Computed values

Ru(CH₃C(O)CHC(CH₂)O) bound to the mixed Al–Ru termination of RuAl(110)
functional: rev-vdW-DF2
Ru-O bond length within the adsorbate: 1.97 Å
longest C-O bond length within the adsorbate: 1.36 Å